DFT results

Task: estimate the r2SCAN+rVV10 with HSE06 band edges result for Ag on the Mo site (AgMo) in 2H-MoTe2 (remark: less sure for a partly filled d or f shell; a charge may not be stable).
Answer: trap level Et − Ev (2-/-) 1.04 eV and trap depth Ec − Et (2-/-) 0.15 eV

Task: estimate the HSE06 result for Sn on B's site in cubic BAs (F-43m) (in its lowest form at each charge) (remark: one charge would lose its carrier to a band; not checked against measurements).
Answer: trap level Et − Ev (0/+) 1.85 eV, pressure coefficient of ε(+1/0) − EV -6 meV/GPa and shift per unit pressure of the (+1/0) trap depth measured from the conduction band edge, EC − ET -1 meV/GPa